First-principles data

RhAl [Pm-3m], Co migration by the vacancy mechanism, on Al's site, paired with a vacancy of Al by PBEsol on r²SCAN geometries (remark: not checked against measurements) → solute–vacancy binding enthalpy at 0 K (positive when the pair is bound) -0.14 eV
RuAl [Pm-3m], Ga migration by the vacancy mechanism, on Al's site, paired with a vacancy of Al by r²SCAN (remark: not checked against measurements; a structure wasn't relaxed in its final electronic state; the vacancy wasn't relaxed in its final electronic state; in the lowest pair an atom of Ru has filled the Al vacancy and left its own site empty) → solute–vacancy binding enthalpy at 0 K (positive when the pair is bound) 0.15 eV
TiSi [Pnma], vacancy-mediated migration of Bi, on the Si site, paired with a V_Si, axes b < c < a by r²SCAN (remark: not checked against measurements) → solute–vacancy binding enthalpy at 0 K (positive when the pair is bound) 1.35 eV
ZrSi$_2$ [Cmcm], vacancy-mediated migration of Au, substitutional on the Si site, bound to V_Si, lattice parameters c < a < b by RPBE on r²SCAN geometries (remark: not checked against measurements) → solute–vacancy binding enthalpy at 0 K (positive when the pair is bound) -0.19 eV